Computed values

[r²SCAN+rVV10] GeSe2 in non-crystalline form, one Kr atom, at rest in the lowest-energy site of one cell, centered 3.33 Å from the nearest atom of the pristine glass, shortest contact Kr–Se 3.52 Å (remark: a learned potential made the glass): net atomic charge on Kr (Bader) = -0.03 e, Δr_max of the host atoms = 0.23 Å, energy cost of deforming the glass = 0.05 eV
[DFT-r2SCAN] monoclinic hafnium dioxide, Vac_O–Mg_Hf complex, 3-coordinate O site, mean O–Hf bond length 2.08 Å, spin-only moments 1 μB (charge +1) and 0 μB (charge 0) (remark: one charge is never the lowest (negative U); such values missed their lab check): effective phonon energy at charge +1, +1/0 configuration coordinate = 24 meV, reorganization energy in charge state 0, from the optimized geometry of charge state +1 = 1.24 eV, SHR in charge state 0, from the geometry of charge state +1 = 33, effective phonon energy at charge 0, +1/0 configuration coordinate = 32 meV, PL FWHM (0 K, electron capture, initial charge +1) = 0.58 eV
[DFT-r2SCAN] In-Zn-O in the amorphous phase (In:Zn at. ratio 1:2), Zn atom (neighbours O at 1.85, 1.87 and 2.02 Å; nearest metal Zn at 2.75 Å; 2.18 Å from the defect) at an O vacancy (charge +2; the missing O was bonded to 3 Zn; nearest metals Zn at 2.1 Å, Zn at 2.2 Å, Zn at 2.8 Å, Zn at 2.8 Å and Zn at 3.2 Å) (remark: not checked against measurements; a learned potential made the glass; without the cell's charged background, about 0.2 eV higher per unit of positive charge; with the core hole its sign may differ): ΔEB(Zn 1s, initial state) with respect to the pristine-film Zn average = 1.62 eV, initial-state Zn 1s core-level shift (CLS) from the same atom's binding energy in the pristine structure = 1.45 eV
[HSE06//r²SCAN+rVV10] 0.9 HF/nm² adsorbed on hydroxylated monoclinic ZrO2(001) with an initial bridging-OH coverage of 7.5 nm⁻², simulation cell with a 1.07 nm² cross-section parallel to the surface: shift of the vacuum level from the unmodified surface, relative to the potential deep in the slab = 0.06 eV
[r²SCAN+rVV10//rev-vdW-DF2] dissociation of adsorbed SiH2Cl2 into adsorbed SiH2Cl and adsorbed Cl on Ni-terminated δ-Ni2Si(100), axes ordered b < a < c, at a PF3 precoverage of 2.9 nm⁻², 1.05 nm² of surface per periodic cell (remark: not checked against measurements; the layer rearranges into a higher form than its reference, and a lower one may exist; it may split as it lands): ΔE of reaction with adsorbates at infinite separation = -0.67 eV
[HSE06-D3(BJ)//r²SCAN+rVV10] fluorinated α-Al2O3(0001), θ(F) = 10.2 nm⁻², reaction Al* + 3 F* + NMe3(g) → Al vacancy + AlF3(NMe3)(g) at a top Al atom (originally bonded to 3 F and 3 O), rebuilt surface geometry, in-plane cell area 1.37 nm² (remark: not checked against measurements; the surface has many rebuilt forms, and lower ones may exist): overall energy of reaction per atom etched = 2.56 eV
[r²SCAN+rVV10] In and Gd co-doped wurtzite AlN (8.33% and 8.33% of cation sites, respectively), no applied stress, one quasirandom Al40In4Gd4N48 supercell, single-domain homogeneous reversal by way of the h-BN-type structure (remark: this method missed its lab check; real films switch at far lower fields): forward-switching intrinsic Ec, from the steepest gradient of the energy–polarization path = 32.5 MV/cm, ideal coercive field from the steepest point of the switching energy profile, backward = 31.7 MV/cm
[DFT-r2SCAN] tetragonal Ti2N (dititanium nitride) (P4_2/mnm, no. 136), (100) face, anti-rutile-type structure, 19.7 Å slab, relaxed in the 1×1 cell, cut between atomic planes 0.46 Å apart, with Ti outermost on both sides, for the Ti atom 1.60 Å below the outermost atom (remark: r2SCAN probably overstates the clean faces' magnetism): out-of-plane displacement Δz from the bulk site (positive outward) = 0.20 Å, displacement parallel to the surface from the ideal bulk site = 0.11 Å, QTAIM atomic charge = 1.12 e, minimum Ti-N distance = 2.113 Å, on-site magnetic moment m = 0.02 Bohr magnetons
[DFT-r2SCAN] N substituting for O near the interface of Al2O3 on Al0.25Ga0.75N(0001), depth 2.8 Å in a-Al2O3 from interface 1 with the Ga face (0001) of Al0.25Ga0.75N, site with 4 Al neighbours (remark: one site in one model; a metastable level in HSE06; includes a wider rearrangement of the stack; its depth differs with its charge; the same calculation in HSE06 missed its lab check): ε(+1/0) − E_VBM, Al0.25Ga0.75N = 1.44 eV
[transition-state theory on PBEsol] isolated Mg adatom on Ru(0001) at an A step (square microfacet) (remark: the same calculation in r2SCAN+rVV10 missed its lab check on barriers): Γ_hop per path for step descent at 25 °C = 3.5e+07 s⁻¹, Γ_hop per path for step descent at 100 °C = 3.2e+08 s⁻¹, Γ_hop per path for step descent at 250 °C = 3.9e+09 s⁻¹, Γ_hop per path for step descent at 400 °C = 1.6e+10 s⁻¹
[rev-vdW-DF2] Si2Cl6 on the Si-terminated PtSi(011) surface (axes b < a < c) with a precoverage of 17.7 Pt per nm², 1.58 nm² of surface per periodic cell: net atoms-in-molecules (AIM) charge of the adsorbate = 0.07 e, Δφ on adsorption = -0.53 eV, highest harmonic vibrational frequency of the adsorbate = 585 cm-1
[DFT-PBEsol] a-SiO2 (4.1 OH/nm²), band of the Si-O stretch of OH bonded to Si (mixed with the Si-O stretch of O bonded to Hf and Si; 2 modes per cell) at the reacting site after the step O-H* + O-Hf(C5H5)(NMe2)2* → (O)2Hf(C5H5)(NMe2)* + HNMe2 (earlier: HfCp(NMe2)3 binds at O-H and loses NMe2 as HNMe2), cell covering 1.5 square nanometres (remark: one small patch, and a learned potential made the glass; the product may have lower forms): average length of the stretching bonds = 1.614 Å
[r²SCAN molecular dynamics] (100) surface of silicon, initially bare with p(2×2) buckled dimers, after addition of 13.5 fluorine atoms per square nanometer, one impact of a neutral 35 eV Ar atom, normal incidence (θ = 0°), target point 0.1 Å from the highest Si atom, passing 1.30 Å from F 0.8 Å above the top and 1.50 Å from F 0.6 Å above the top, slab held at 0 K, depth below the uppermost host atom (negative values above it) (remark: one trajectory, not a mean): E_kin of the projectile at 53 fs = 1.78 eV, E_kin of the projectile at 73.4 fs = 2.08 eV, E_kin of the projectile at 92.7 fs = 2.23 eV, E_kin of the projectile at 111.5 fs = 2.26 eV
[ωB97X-D3(BJ)] the gas-phase protolysis SiHCl3 + PH3 → PH2SiHCl2 + HCl: interatomic distance R(Si-P) of the newly created bond in the first product = 2.22 Å, Si–P Mayer bond order in the first product (new bond) = 1.09, net atomic charge of Si in the first product by Hirshfeld partitioning = 0.29 e, r_H–Cl (new bond in product 2) = 1.28 Å, Mayer bond order (MBO) of the newly formed H–Cl bond in the second product = 0.99
[ωB97M-V/C-PCM//B3LYP-D4 with no outer waters and a literature proton hydration energy] dissociation of aqueous [Cr(C2H4NO2)(H2O)4]²⁺ into [Cr(C2H4NO2)(OH)(H2O)3]⁺ and H⁺, ligand, in any protonation state: glycinate (remark: the same calculation in ωB97M-V/SMD missed its lab check): acid dissociation exponent at 25 °C = -4.8
[rev-vdW-DF2] dissociation of adsorbed CH2CHCH2 into adsorbed CH2CHCH and H on the Co/Si-terminated CoSi2(110) surface: transition-state C–H bond length for the bond being broken = 1.18 Å, abs(ν_imag) at the TS, rigid slab = 256 cm-1, net adsorbate charge at the transition state from Bader analysis = -1.28 e, zero-point vibrational energy correction to the forward reaction barrier = -0.09 eV
[RPBE ΔSCF on r²SCAN+rVV10 geometries] bare Co(0001) surface, surface Co atom (bonded to 9 Co, and to O of the adsorbate; 0.1 Å above the adsorbate-free surface's top heavy atom) beside the adsorbed product of the step OMe* → H2C=O* + H* (earlier: OMe is adsorbed alone), adsorbate coverage of 1.19 per nm² (remark: the product may have lower forms; about the mean of a spin-split line): Co 2p3/2 BE shift from the substrate signal = -0.11 eV
[r²SCAN+rVV10] freestanding (110)-oriented film of rocksalt AlN (Fm-3m, 10 cation layers thick), 2×2 slab, coverage of 2 H2O per 46 Å² on each face (remark: not checked against measurements): tensile (+) or compressive (−) surface stress along the cell's 5.70 Å axis = -3.83 N/m, surface stress perpendicular to the 5.70 Å cell edge (tensile positive) = 6.39 N/m, magnitude of the shear component of the surface stress along the 5.70 Å axis = 0.00 N/m
[ωB97X-D3(BJ)] gas-phase protonolysis TS for SiHCl3 + CH3CH2OH → SiHCl2OCH2CH3 + HCl, on the singlet potential energy surface: breaking Si–Cl bond length = 2.59 Å, Mayer bond order of the breaking Si–Cl bond = 0.50, breaking H–O bond length = 1.08 Å, Mayer bond order of the breaking H–O bond = 0.62, bond-forming Si···O distance = 1.75 Å, Mayer bond order of the forming Si-O bond = 0.84
[r²SCAN+rVV10//rev-vdW-DF2] Al(C2H5)2Cp adsorbed on Al/Cu-terminated η2-CuAl(001) (axes b < c < a) (remark: the same calculation in rev-vdW-DF2 missed its lab check on binding energies; an adsorbate's ring lies on the surface, and has nearly left its metal): harmonic ΔG_ads at 200 °C, 10 Pa = -0.14 eV, harmonic ΔG_ads at 300 °C, 10 Pa = 0.20 eV, harmonic ΔG_ads at 400 °C, 10 Pa = 0.52 eV
[r²SCAN+rVV10] LiF(100), ligand transfer F* + Ti(NMe2)4 → NMe2* + TiF(NMe2)3, which hands NMe2 to a top Li atom (originally bonded to 5 F), 1.18 nm² cell: ΔZPE of adsorption before reaction = -0.01 eV, zero-point energy correction to the reaction energy, from separated reactants to separated products = -0.03 eV
[HSE06 ΔSCF on r²SCAN+rVV10 geometries] hydroxylated (001) face of anatase-phase TiO2 bearing 4.7 terminal OH groups per square nanometer, O atom (in Br2HOTi; bonded to H and Ti, and to Ti of the surface) of the adsorbed product of the step O-TiBr3* + H2O → O-TiBr2(OH)* + HBr (earlier: TiBr4 binds at O-H and loses Br as HBr), adsorbate coverage of 0.78 per nm² (remark: its lab check passed, but had no case like this; the real surface's full reconstruction is left out; the product may have lower forms): O 1s binding energy (referenced to the vacuum level of the adsorbate-free surface, calibrated to one measured line) = 537.39 eV, O 1s BE shift from the substrate signal = 1.63 eV
[DD-PBE0 on HSE06 geometries] ordered Hf0.5Zr0.5O2 (Pc, no. 7), Ta_Hf–C_O complex, polar orthorhombic phase, Hf and Zr in alternate (001) planes, charge 0, spin 1/2, on the O site with 2 Hf and 1 Zr at a mean 2.11 Å, about C1 symmetry, nucleus: Zr with 6 O at 2.04 to 2.30 Å and 1 C at 2.26 Å, 2.26 Å from the atom with the most spin (remark: hardly checked against measurements for such a metal; this charge is never the stable one; the isotropic part is numerically unsure by about 3 MHz; the isotropic part lacks core polarization): ⁹¹Zr Fermi contact term A_iso = 3.31 MHz
[PBEsol on rescaled r²SCAN geometries] cubic Al (aluminium) (Fm-3m, no. 225), substitutional-interstitial Ta-O pair (Ta on the Al site), supercell with 108 lattice sites (remark: not checked against measurements; the interaction reaches far, so further shells and periodic images may matter): E_bind for the most energetically favourable geometry found (positive if bound) = 0.088 eV